Calculations on B2 BePd with PET-OMAD-S (machine-learned potential) yield a bulk modulus of 174 GPa. With GGA-PBEsol, we obtain for CaNi2P2 (I4/mmm) a bulk modulus of 131 GPa.